Calculated properties

When the etch step *AlCl + HF(g) → *AlCl-F + H (on 1 O) (HF splitting its H-F bond) on chlorinated α-Al2O3(0001), with 5.1 terminal Cl and 5.1 bridging OH per nm² (1.37 nm² cell) is calculated with r²SCAN+rVV10 (remark: the saddle may be that of another motion), the Al-F distance at the transition state (a bond that the reaction forms) is 2.10 Å, the scissile F–H bond length in the transition structure is 0.95 Å and the transition-state imaginary frequency ν‡ (lower limit) is 311 1/cm.